Calculations on a S dopant on a Se site (site 7 of 8) in ordered Hf₀.₅Zr₀.₅SnSe₄ (space group P3m1, trigonal) (1 of 32 replaced) with r2SCAN+D3(BJ) yield an a-axis lattice constant of 3.792 Å, a lattice constant c of 24.84 Å, a mean distance between the dopant and its 3 nearest neighbours of 2.555 Å and a relative change in mean atomic volume of -0.299 %.
Calculations on L10 TaIr with r2SCAN yield an a-axis lattice constant of 2.869 Å and a lattice constant c of 3.848 Å.
With r2SCAN, we obtain for Ti₂Mo₂C₃ (space group R-3m, rhombohedral) an a-axis lattice constant of 3.017 Å and a lattice constant c of 29.45 Å.
With r2SCAN, we obtain for Ga substituting for Ge in Cr3Ge (space group Pm-3n) (1 in 8) an a-axis lattice constant of 4.547 Å, a mean distance between the dopant and its 12 nearest neighbours of 2.544 Å and a relative change in mean atomic volume of 0.052 %.